First-principles data

At the PBEsol+SOC level, Hf2Zr3NbN6 [P-62m] shows a density of states within about 0.4 eV of the Fermi level of 0.326 states/eV per atom. According to PBEsol, Ga4Se5S [Cm] (remark: doubtful) has a static dielectric constant of 10. According to HLE16, YSAt [P21/m] (remark: doubtful) has a mean electron effective mass of 1.69 electron masses. At the r2SCAN level, CsRbK2I4 [P2/m] (at 2 GPa) shows a longest distance from Cs to its first shell of neighbours of 3.660 Å and a change in volume of -12.13 %. According to OFR2, Ba2CaAl [P4/mmm] (on the lattice of Sr2CaAl) (remark: doubtful) has a mean Fermi velocity of 3.083 10⁵ m/s. According to PBEsol, Pt5SiAs [P4/mmm] has a volume of 15 Å³ per atom. At the r2SCAN level, TiPtAu [P4/nmm] shows a resistivity times mean free path, ρλ (along c) of 25.23 10⁻¹⁶ Ω m². At the optB86b-vdW level, Cu2PdZn4 [I4/mmm] shows a volume of 15 Å³ per atom. At the HSE06 level, Fe2Pd5Pt [I4/mmm] shows a formation energy of -0.4 eV per atom. According to r2SCAN, Nb2WMo [P4/mmm] has a resistivity from phonons at 300 K (in the basal plane) of 4.616 μΩ cm, a resistivity from phonons at 300 K (along c) of 4.878 μΩ cm, an electron-phonon coupling constant λ of 0.267 and an electrons' mean free path at 300 K of 15.92 nm. According to r2SCAN, Ti4ZnCoN2 [Amm2] has a mean distance from Co to its 2 nearest neighbours of 2.450 Å. According to r2SCAN, calcium tungsten oxide (CaWO4) [I41/a] has a bulk modulus of 85 GPa. Measurements on it find a bulk modulus of 80.54 GPa (tetragonal, 293 K, Hill average of measured adiabatic single-crystal elastic constants). At the GW (G₀W₀@HSE06) level, InAlN2 [R3m] (-0.8% biaxial strain in the (10-10) plane) shows a calculated band gap of 2.3 eV. Experiment gives Al0.5In0.5N (alloy, wurtzite, P63mc) an optical gap of 2.56 eV (film, sputtered on sapphire, degenerate n-type 10^20-10^21 cm-3, Burstein-Moss shifted). At the HSE06 level, Ca2Al3InO8 [Pm] shows a shear modulus (Hill average) of 76.16 GPa, a Young's modulus (Hill average) of 195.5 GPa, a highest zone-centre vibration of the computed cell of 751.7 cm⁻¹, an energy of mixing from CaAl2O4 and CaIn2O4 in the P21/m structure of 50.5 meV/atom, a Poisson's ratio (Hill average) of 0.284 and a longitudinal speed of sound in a polycrystal of 7.687 km/s. At the HSE06 level, Si4GeSn3 [P2] (+1.2% uniaxial strain along [001]) shows a volume of 26 Å³ per atom. At the r2SCAN level, PbMgS2 [R-3m] shows a formation energy of -1.1 eV per atom. According to AM05, SnGe7C4 [P3m1] has a density of states within about 0.4 eV of the Fermi level of 0.144 states/eV per atom. At the MACE-MPA-0 (machine-learned potential) level, Hf3ZrMo2N6 [P-6m2] shows an elastic constant C44 of 115.1 GPa, a Poisson's ratio (Hill average) of 0.308, a longitudinal speed of sound in a polycrystal of 6.037 km/s, a transverse speed of sound in a polycrystal of 3.180 km/s and an elastic Debye temperature of 472.4 K. According to LDA, MgGa2Se2Te2 [C2] has a volume of 27 Å³ per atom. At the r2SCAN level, Ag2HgGeSe2Te2 [Fmm2] shows a density of 6.361 g/cm³, a mean distance to the nearest neighbour of 2.561 Å, a lattice constant a of 8.645 Å, a lattice constant b of 8.860 Å, a lattice constant c of 12.30 Å and a mean distance from the Ge site to its 4 nearest neighbours of 2.505 Å. At the LDA level, Ag2HgZrTe4 [I-42m] (remark: doubtful: it includes the strain energy of another functional's geometry) shows a formation energy of -0.2 eV per atom. At the PET-MAD-S 1.6 (machine-learned potential) level, Hf2ZrSeS5 [Cm] shows a transverse speed of sound in a polycrystal of 2.481 km/s and an elastic Debye temperature of 286.9 K. According to SevenNet-0 (machine-learned potential), TiVGe [Pmm2] (remark: doubtful: it relaxed to a cell whose proportions differ from the given one's by over 8%) has a bulk modulus of 143 GPa. At the HSE06 level, YSc5WO12 [P1] (+1% biaxial strain in the (001) plane) shows a calculated band gap of 4.7 eV.